- Co3Fe in Pm-3m, (111) slab, film thickness 4.0 Å: GGA-PBEsol vacuum work function 5.01 eV
- Ru3RhCo2Al6 in P2/m, (100) slab, film thickness 6.2 Å: GGA-PBE vacuum work function 4.56 eV
- Mg3Cd, (0001) slab, t ≈ 10 Å, outermost Cd atoms replaced with Au: WC vacuum work function 3.54 eV
- TaNbB2 in Amm2, (010) slab, film thickness 6.5 Å: LDA vacuum work function 4.44 eV